r²SCAN gives a substitutional tungsten impurity at the copper site (next to 4 Al and 4 Cu) in beta1-AlCu3 (1 in 24) a lattice constant a of 5.815 Å, a mean distance from the doped site to its 8 nearest neighbours of 2.585 Å and a change in volume per atom of 1.713 %.

TM predicts that a neutral rhodium self-interstitial in RhSb2Zr6 [P31m, #157] (27-atom cell) has a density of states within about 0.4 eV of the Fermi level of 0.765 states/eV per atom.

r²SCAN gives a substitutional cadmium impurity at the gallium site in orthorhombic gallium(III) selenide (1 in 18) a substitution energy of 0.67 eV.

HSE gives the (1 0 0) surface of CaIrRuSi2 [I-4m2, #119] (8.2 Å film) a density of states within about 0.2 eV of the Fermi level of 0.385 states/eV per atom.

PET-OMAD-S+D3(BJ) (machine-learned potential) gives SSiTe [P21/c, #14] a bulk modulus of 23 GPa.

r²SCAN predicts that a substitutional iodine impurity at the bromine site in a sheet of C3NH5Br (16.7% I) (remark: doubtful) has an ionization energy of 6.70 eV.

GGA-PBEsol gives the (100) surface of In4AlAs2Sb3 [Imm2] (8.9 Å film) an ionization energy of 4.65 eV.

LDA gives a sheet of Hf2ZrTi2S10 [C2/m] (1 layer) a computed band gap of 0.44 eV.

mTASK predicts that the (0 0 1) surface of silver antimony sulfide [P2/c, #13] (5.4 Å film) has an electron affinity of 3.43 eV.

r²SCAN predicts that Ge4SiSn [I-4m2, #119] has a volume of 24.2 Å³ per atom.

MACE-MPA-0 (machine-learned potential) predicts that a neutral copper monovacancy (site 2 of 2) in Cu6GaZn [P-6m2, #187] (24-atom cell, from the pure elements) has a formation energy of 0.80 eV.

LDA predicts that a substitutional lead impurity at the scandium site (site 2 of 3) in Al2InN6Sc3 [Pm, #6] (1 in 12) (remark: doubtful: the moment doesn't fit the electron count, so bands are partly filled on this k-mesh) has a net spin moment of the cell of 0.895 μB and a largest spin moment on one atom of 0.305 μB.